When AlGa2In2N5 [C2] is calculated with HSE06, the calculated energy gap is 2.16 eV.
When Ge2STe [P2_1/m] is calculated with HSE06, the atomic volume is 24.8 A^3/atom.